Calculated properties

Compound; Symmetry; Case; Method; Strain normal to the (0001) plane [%]
GaIn2O6Sc; R3; biaxially strained by -3% in the (0001) plane; PBE; 2.829
AlGaIn6N8; P3m1; biaxially strained by +3% in the (0001) plane; LDA; -2.180